Calculated properties

With Boltzmann equation in r²SCAN+U, we obtain for Cu2Ti3O8 (space group C2/m) a κC/(κP + κC) at T = 300 K (r2SCAN+U phonon BTE) of 18.47 % and a mean fractional linewidth ⟨Γ/ω⟩ at T = 300 K from the r2SCAN+U phonon Boltzmann equation of 5.35 %.